Computed values

With MACE-MPA-0 (machine-learned potential), we obtain for HgNiYGe2 (I-4m2, tetragonal) (biaxial ε_∥ = +1.5%, (001) plane) (remark: without LO-TO splitting) a highest-frequency Γ mode without LO–TO splitting of 235 1/cm.